Calculated properties

r2SCAN with HSE06's shift predicts that Ge₁₀Te₉₀ glass (remark: a learned potential made the glass) has a refractive index (1550 nm) of 4.758.